Simulation summary

| formula | symmetry | system | theory | energy in LDA above the mixture of its competing phases [meV per atom] |
|---|---|---|---|---|
| Ac3Au2Si2 | Immm | compare: mixture | LDA against the same mixture | 20 |
| spinel MgRh2O4 | Fd-3m | compare: mixture | LDA against the same mixture | 42 |
| WAl12 | Im-3 | compare: mixture | LDA against the same mixture | -2 |
| BaAu2 | P6/mmm | compare: mixture | LDA against the same mixture | -49 |
| Li5AgO3 | C2/m | compare: mixture | LDA against the same mixture | 32 |